Calculated properties

tetragonal SrMg₂P₂ [I4/mmm] was studied in hybrid DFT (HSE06), where its heat of formation equals -0.94 eV/atom. Within WC, scheelite-type SrWO₄ is found to have a heat of formation of -2.68 eV/atom. Experimentally, it has a formation enthalpy of -1639.7 kJ/mol (tetragonal, 298 K). Within DFT-LDA, rhombohedral SrNbO₃ [R-3c] is found to have a heat of formation of -3.23 eV/atom. Within WC, monoclinic ordered BaLaAgSe₀.₅S₂.₅ [Cm] (remark: doubtful: it includes the strain energy of another functional's geometry) is found to have a heat of formation of -1.74 eV/atom. Within DFT-LDA, Ba3In2WO9 [P-3m1] (remark: doubtful: it includes the strain energy of another functional's geometry) is found to have a heat of formation of -2.73 eV/atom. triclinic ordered Zn₀.₅Cd₀.₅Se₀.₂₅S₀.₇₅ [P1] was studied in SevenNet-0 (machine-learned potential), where its heat of formation equals -0.61 eV/atom. triclinic MnPtO₄ [P-1] was studied in DFT (r2SCAN) (remark: doubtful: it includes the strain energy of another functional's geometry), where its heat of formation equals -1.22 eV/atom. Within DFT (PBEsol), monoclinic Ru₂Co₂Ni [P2/m] is found to have a heat of formation of 0.16 eV/atom. Within DFT (r2SCAN), tetragonal AuPd₂In [P4/mmm] is found to have a heat of formation of -0.48 eV/atom. monoclinic ordered CsAuZnTe₁.₅Se₀.₅ [Cm] was studied in DFT (r2SCAN), where its heat of formation equals -0.75 eV/atom. Co2Sn2Si [P-3m1] was studied in MS2, where its heat of formation equals -0.08 eV/atom. Within hybrid DFT (HSE06), orthorhombic MgZr₃Pt₂PdAl₂ [Amm2] is found to have a heat of formation of -1.00 eV/atom.